Simulation summary

(101) face of alpha-cristobalite SiO2 carrying 4.9 hydroxyls per square nanometre as single silanols, F atom (bonded to Sn; accepting an H bond from O; one of 2 alike) of intact adsorbed SnF4, at a coverage of 0.61/nm² by HSE06 ΔSCF on r²SCAN+rVV10 geometries (remark: not checked against measurements) → F 1s BE shift (reference: F attached to Sn in SnF4 vapor) -1.98 eV
amorphous HfO2 with 6.7 OH per nm², F atom (bonded to Cl, and to Hf of the surface) of intact adsorbed ClF3, coverage 0.84 per nm² by PBEsol ΔSCF on r²SCAN+rVV10 geometries (remark: not checked against measurements; one small patch, and a learned potential made the glass; at best metastable, as a reacted form is lower; less sure, as electrons probably drifted into a level that the hole pulls down) → F 1s core-level shift relative to F bonded to Cl in gas-phase ClF3 (heavy-atom neighbor at 1.71 Å) -3.36 eV
clean NiAl(110) slab, F atom (bonded to Ta, and to Al of the surface; one of 2 alike) of intact adsorbed TaF5, at a coverage of 1.08/nm² by RPBE ΔSCF on r²SCAN+rVV10 geometries (remark: not checked against measurements) → chemical shift ΔE_b of the F 1s photoelectron line against TaF5 vapour (F on Ta, 1.88 Å from its non-hydrogen neighbour) once the substrate's work function before adsorption is added -2.77 eV
bare Si(100) slab with p(2×2) dimer buckling, F atom (in F3S; bonded to S; F-S 1.61 Å) of reacted SF6 (split into F3S (on Si) and 3 × F (on Si)), at a coverage of 0.85/nm² by HSE06 ΔSCF on r²SCAN+rVV10 geometries (remark: not checked against measurements; other products may be lower; less sure, as electrons probably drifted into a level that the hole pulls down) → F 1s BE shift (reference: F attached to S in SF6 vapor) -3.59 eV
tetragonal germanium oxide, nitrogen incorporated on the oxygen sublattice adjacent to fluorine incorporated on the oxygen sublattice, charge 0, atom: F with 3 Ge at 1.97 to 2.08 Å and 1 N at 2.49 Å, part of the defect by HSE06 ΔSCF on r²SCAN geometries (remark: such values missed their lab check, which had only other elements) → F 1s core-level binding energy shift relative to substitutional F on the O site in charge state +1 -0.76 eV
non-crystalline Al2O3 carrying 7.2 OH per nm² of surface, F atom (in CHF2; bonded to C; one of 2 alike) of reacted CF2 (turned into CH2F2O (with H2O from the slab, with no bond to the surface)), at a coverage of 0.90/nm² by PBEsol ΔSCF on r²SCAN+rVV10 geometries (remark: not checked against measurements; one small patch, and a learned potential made the glass; the surface is metastable, as it has a lower form; other products may be lower) → F 1s BE shift (reference: F attached to C in CF2 vapor) -2.16 eV
O(2×2)/Ru(0001) surface with hcp-site O at 1/4 ML coverage, F atom (in C4F5; bonded to C; F-C 1.39 Å; one of 3 alike) of reacted hexafluorobutadiene (split into F (on Ru) and C4F5 (on O and Ru)), at a coverage of 0.99/nm² by RPBE ΔSCF on r²SCAN+rVV10 geometries (remark: not checked against measurements; other products may be lower) → chemical shift ΔE_b of the F 1s photoelectron line against C4F6 vapour (F on C, 1.35 Å from its non-hydrogen neighbour) once the substrate's work function before adsorption is added -3.26 eV
wurtzite GaN (P63mc), O on N's site next to interstitial F, charge 0, atom: F with 5 Ga at 1.89 to 2.42 Å, 1 O at 2.22 Å and 4 N at 2.38 to 2.45 Å, part of the defect by HSE06 ΔSCF on r²SCAN geometries (remark: such values missed their lab check, which had only other elements) → F 1s core-level binding energy shift relative to substitutional F on the N site in charge state +2 -2.96 eV